the reaction Si3H8* → SiH3SiH2* + SiH3* on Si-terminated TaSi2(10-12) precovered with 7.9 CH3 per nm², 1.53 nm² cell by r2SCAN+rVV10//rev-vdW-DF2 (remark: the same calculation in rev-vdW-DF2 missed its lab check on clean surfaces' barriers; the layer has a lower arrangement that the search missed; the surface itself rearranges; counts from the reactant's rearranged layer; the top may be too high, as its layer is in a higher form than the reactant's; it binds differently on the clean surface; the clean surface's value is doubtful; further bonds break past the saddle) -> energy of the transition state less that on the clean surface, both relative to the gas 2.09 eV